Simulation summary

At the DFT (r2SCAN) level, tetragonal MgMnPt$_2$ (P4/mmm) shows a field gradient Vzz (Mg) of -0.50 ×10²¹ V/m², a field gradient's asymmetry (Mg) of 0.00, a quadrupole coupling size (Mg) of 2.38 MHz, a highest NQR line (Mg) of 0.715 MHz, a field gradient Vzz (Mn) of -2.06 ×10²¹ V/m² and a field gradient's asymmetry (Mn) of 0.00. At the DFT (r2SCAN) level, trigonal SrCa$_2$Sc$_6$O$_{12}$ (P$\bar{3}$) shows an energy above hull of 30 meV/atom, a cohesive energy of 6.70 eV/atom and a density of 4.11 g/cm³. According to DFT (r2SCAN), tetragonal LaPtGaAl$_2$ (I4mm) has a mean Bader charge (La) of 1.52 e, a mean Bader charge (Pt) of -3.13 e, a mean Bader charge (Ga) of -1.27 e and a mean Bader charge (Al) of 1.44 e. According to DFT (r2SCAN), ZrNiAl-type ErAgSn has a reflectance (450 nm) of 51 %, a reflectance (550 nm) of 50 %, a reflectance (633 nm) of 48 % and a reflectance (650 nm) of 48 %. According to DFT (r2SCAN), La2NiCu3 (Pmm2) has a unscreened plasma energy of free electrons of 4.57 eV, a least unscreened plasma energy over polarisations of 3.99 eV, a lowest plasmon of 11.56 eV, a plasmonic quality −ε1/ε2 at 633 nm of 0.42, a sunlight absorbed by an opaque piece of 37 % and a daylight through a 10 nm film of 30 %. At the r2SCAN+rVV10 level, monoclinic Cs$_3$Tl$_2$InCl$_6$ (C2/m) shows a nearest neighbours (In–Cl) of 3.21 Å, a nearest neighbours (Tl–Cl) of 3.22 Å and a nearest neighbours (Cs–Cl) of 3.42 Å. At the DFT (r2SCAN) level, BaSr4Mg (P4/mmm) shows a reflectance (450 nm) of 50 %, a reflectance (550 nm) of 59 %, a reflectance (633 nm) of 64 % and a reflectance (650 nm) of 63 %. According to DFT (r2SCAN), ZrNiCu4 (F-43m) has a shear modulus of 64.5 GPa, a Young's modulus of 171 GPa, a Poisson ratio of 0.33, a density of 8.63 g/cm³, a hydrostatic bulk modulus of 165 GPa and a universal anisotropy index of 0.01. According to DFT (r2SCAN), tetragonal Sc$_9$MgZr$_2$ (P4/mmm) has a magnetisation of 0.071 T and a spin polarisation at Fermi level of 26 %. According to hybrid DFT (HSE06), monoclinic Tl$_3$Ce$_2$YS$_6$ (C2/m) has a calculated band gap of 2.39 eV. According to DFT (r2SCAN), hexagonal HfZr$_2$B$_6$ (P6/mmm) has a mean interband ε2 from 800 to 2500 nm of 25. According to DFT (r2SCAN), LuPt2Si (Pnma) has a unscreened plasma energy of free electrons of 3.17 eV, a least unscreened plasma energy over polarisations of 2.51 eV, a lowest plasmon of 15.42 eV, a sunlight absorbed by an opaque piece of 50 %, a daylight through a 10 nm film of 25 % and a width of hyperbolic range of 0.00 eV.